gas-phase protolysis Pt(MeCp)(CH3)3 + CH3CH2OH → Pt(CH3CH2O)(MeCp)(CH3)2 + CH4
functional: ωB97M-V//ωB97X-D3(BJ)
remark: this method missed its lab check on activation energies
activation enthalpy at 298 K (from separated reactants, singlet path): 177.1 kJ/mol

zinc oxide, N–Ag defect pair (N_O–Ag_Zn), charge state -1, C_3v symmetry
functional: RPBE at r²SCAN's lattice
mean distance from N to 3 Zn neighbours (for the defect's N): 1.910 Å

gold interstitial in amorphous Cu50Zr50, largest interstitial voids as initial sites, relaxed, arithmetic mean over sites
functional: r2SCAN
remark: not checked against measurements; a learned potential made the glass; other atoms move most in some hops
solution energy at the easiest hop's saddle (against bulk Au): 0.20 eV

Si dangling bond (backed by two O and one Si) with added SH near the interface of SiO2 on Si0.75Ge0.25(110) strained to Si, 1.4 Å from interface 1 on the amorphous SiO2 side
functional: HSE06
remark: one site in one model; shallow levels aren't counted; a lower structure may be missing; its depth differs with its charge
stable charge across the gap of Si0.75Ge0.25: 0.00 e

the aqueous cleavage of the Ti-O bond of Ti(OH)3-OTi(OH)3 (a cluster model of TiO2) by HF2⁻, 2 further explicit waters, etchant at 1 mol/L, a path on which the metal first binds the new group
functional: ωB97M-V/SMD//B3LYP-D4
remark: this method missed its lab check; includes the metal's uptake of water; the metal may hold too few waters; forms with a further bridge, which can be much lower, were left out
electronic energy of the product complex relative to the separated reactants: -111.8 kJ/mol

substitutional F on the O site in amorphous In-Zn-O (In:Zn = 1:1)
functional: HSE06 (relaxed in HSE06)
remark: a learned potential made the glass; not checked against measurements
standard deviation over sites of the reaction energy of filling the O vacancy (from ½F2, charge +2 when empty and +1 when filled, Fermi level at the conduction band minimum): 0.37 eV

one nitrogen atom on free-standing monolayer hexagonal BN with a six-atom pore (one missing hexagon)
functional: r²SCAN+rVV10
remark: r2SCAN+rVV10 missed the one such barrier measured; the atom falls into the opening, which then holds it; leaving the opening costs more; changing places with one of the sheet's atoms may be far easier
barrier to pass through the sheet from where it lands: 0.00 eV

the reaction AlCl3* → AlCl2* + Cl* on Al/Sc-terminated Al3Sc(111) precovered with 2.5 acac per nm², 2.03 nm² cell, acac: acetylacetonate
functional: optB88-vdW//rev-vdW-DF2
remark: the same calculation in rev-vdW-DF2 missed its lab check on clean surfaces' barriers; the barrier may be too high, as the path starts above the reactants' lowest state
energy of the transition state relative to the gas-phase reactant: -1.42 eV

the aqueous cleavage of the Si-O bond of Si(OSiH3)F2-OSiH3 (a cluster model of SiO2) by HF2⁻, no further explicit waters, etchant at 1 mol/L, associative path
functional: PBE0-D3(BJ)/SMD//B3LYP-D4
remark: this method missed its lab check; the change with temperature is unreliable; with so few waters the barrier may be far off
log10 of the Eyring rate per bond in s⁻¹ (80 °C, 1 mol/L of etchant): 1.8

aluminum nitride, Zr–Zr defect pair (Zr_Al–Zr_Al), ground-state configuration in each charge state
functional: DD-r²SCAN
remark: the spin is unsure; not checked against measurements
lowest principal value of the elastic dipole (positive if it expands the crystal) (charge 0): 12.1 eV
middle principal value of the elastic dipole (positive if it expands the crystal) (charge 0): 32.6 eV
highest principal value of the elastic dipole (positive if it expands the crystal) (charge 0): 33.3 eV

silicon-assisted abstraction MoO2Br2* + Si* → MoO2Br* + SiBr* on Mo(321) precovered with 5.4 Si per nm², slab cell with a surface area of 1.11 nm²
functional: harmonic transition-state theory on optB88-vdW//rev-vdW-DF2
remark: the same calculation in rev-vdW-DF2 missed its lab check on clean surfaces' barriers; it may split as it lands; may be too fast, as any rise to the separated fragments isn't counted
log10 of the forward rate constant in s⁻¹ (200 °C, per site at unit coverages): 5.4
log10 of the forward rate constant in s⁻¹ (300 °C, per site at unit coverages): 6.7
log10 of the forward rate constant in s⁻¹ (400 °C, per site at unit coverages): 7.6

a shorted capacitor of wurtzite Al0.67Sc0.33N (0001) between Ti-ended TiN(111) electrodes, 8 cation planes thick, ordered alloy with zigzag chains of the rarer cation, rock-salt TiN strained to fit the film, single domain, with Si in place of all the outermost cations at its top interface, polarized toward the top interface
functional: TASK on r²SCAN+rVV10 geometries
remark: the same calculation in HSE06 missed its lab check; the electrode is strained by up to 5.6%
electron barrier (interface that the polarization points away from): 0.90 eV
electron barrier (interface that the polarization points toward): 2.35 eV
hole barrier (interface that the polarization points away from): 3.06 eV
hole barrier (interface that the polarization points toward): 1.61 eV

reaction WH2Cp2(g) + 13 O2(g) → W(s) + 10 CO2(g) + 6 H2O(g)
functional: ωB97M-V with measured sublimation enthalpies
remark: this method missed its lab check
reaction enthalpy at 298 K: -57.59 eV

(101)-oriented alpha-cristobalite SiO2 with 4.9 Q3 Si-OH surface sites per nm², band of the O-H stretch of OH bonded to Si (one mode per cell) at the reacting site after the step O-HfCl3* + glycol → O-HfCl2(OCH2CH2OH)* + HCl (earlier: HfCl4 binds at O-H and loses Cl as HCl), 1.6 nm² per periodic cell
functional: PBEsol
remark: not checked against measurements; another conformer than in r2SCAN+rVV10; the product may have lower forms
infrared intensity (per cell, field normal to the surface): 4.2 km/mol

the gas-phase oxidative addition RhH(CO)3 + GeH4 → RhH2(GeH3)(CO)3
functional: ωB97X-D3(BJ)
Ge-H distance (broken bond, in the product): 2.54 Å
Ge-H Mayer bond order (broken bond, in the product): 0.07
Rh-Ge distance (new bond in the product): 2.44 Å
Rh-Ge Mayer bond order (new bond in the product): 0.78
Rh-H distance (new bond in the product): 1.58 Å
Rh-H Mayer bond order (new bond in the product): 0.81

Si2N2O (Cmc21), Bi on Si's site, charge -2, spin 1/2, about C1 symmetry, nucleus: O with 2 Si at 1.61 to 1.66 Å, 5.27 Å from the atom with the most spin
functional: r²SCAN on HSE06 geometries
remark: this charge is never the stable one
quadrupole coupling eQVzz/h of ¹⁷O: -4.65 MHz
net spin on the atom (in its Voronoi cell): 0.008 electrons

4H-silicon carbide, B-on-Si substitution (B_Si), site 2b, first coordination shell 4 × C, average site–C distance 1.89 Å
functional: HSE06
remark: not checked against measurements
zero phonon line (electron capture at charge 0): 2.88 eV
relaxation energy (electron capture at charge 0): 0.98 eV
mean phonon energy (electron capture at charge 0): 62 meV
lower bound on the Huang Rhys factor (electron capture at charge 0): 16.0
classical barrier to nonradiative capture (electron capture at charge 0): 0.91 eV
emission peak if radiative (electron capture at charge 0): 1.89 eV

uncovered (0001) face of ruthenium, band of the Ru-C stretch of CH bonded to two C and Ru (mixed with the skeletal bend at CH bonded to two C and Ru; the lower in wavenumber of 2 such; 2 modes per cell) at the reacting site after the step RuCp2 → Ru(C5H5)* + C5H5*, 1.0 nm² per periodic cell
functional: r²SCAN+rVV10
remark: not checked against measurements; the product may have lower forms
infrared intensity (per cell, field normal to the surface): 0.0 km/mol

ferroelectric orthorhombic phase of ZrO2 with 12.5% Ce on cation sites, the dopants filling neighbouring cation layers perpendicular to [100] one after another, fully relaxed (zero stress), Zr28Ce4O64 supercell, single ferroelectric domain, Voigt axes 1 ∥ long lattice vector and 3 ∥ P counted from fluorite
functional: r²SCAN+rVV10
clamped-ion piezoelectric constant e33: 0.66 C/m²
internal-strain part of the piezoelectric constant e33: -2.79 C/m²
clamped-ion elastic constant C33: 405 GPa

t-phase Hf0.25Zr0.75O2 (space group P42/nmc) with 3.12 cation% Ge, fully relaxed, single Zr24Hf7GeO64 SQS
functional: PBEsol
remark: the same calculation in r2SCAN+rVV10 missed its lab check
energy relative to the polar Pca21 phase: 10.9 meV per formula unit

polar orthorhombic HfO2 (space group 29) with a cation-site Ti fraction of 6.25%, lattice-matched to the polar phase's (001) plane under +1% biaxial strain, own minimum-energy orientation, cation disorder from a single Hf30Ti2O64 SQS
functional: PBEsol
remark: not checked against measurements
energy relative to the polar Pca21 film: -4.6 meV per formula unit

Sn(NMe2)4 adsorbed on Ge(100)-(2×1), with one OH and one H on each dimer, and every OH on the same side of the row, molecular adsorption, coverage 0.78 nm⁻²
functional: RPBE-D3//r²SCAN+rVV10
remark: not checked against measurements; at best metastable, as a reacted form is lower in r2SCAN+rVV10
adsorption energy (negative if bound): -0.90 eV

In-Ga-Zn oxide (amorphous, 3:1:2 metal atomic ratio), Ga atom (bonded to 4 O; 3.33 Å from the defect) at an O vacancy holding one H (charge -1; as H on metal; the missing O was bonded to 1 In, 1 Ga and 2 Zn; nearest metals Ga at 2.0 Å, Zn at 2.1 Å, Zn at 2.1 Å, In at 2.5 Å and Ga at 3.3 Å)
functional: LAK on r²SCAN geometries
remark: such values missed their lab check; a learned potential made the glass; it may ionize in a larger cell; metals trap two of the electrons, and in HSE06 such forms are almost never as stable as charge +1
quadrupole coupling C_Q of ⁷¹Ga: 8.5 MHz

vanadium aluminum carbide (P63/mmc, hexagonal), vacancy-mediated migration of Y, on the Al sublattice, in a pair with one Al vacancy
functional: PBEsol on r²SCAN geometries
remark: the same calculation in r2SCAN missed its lab check; an upper bound
activation energy of diffusion at a fixed vacancy concentration: 0.47 eV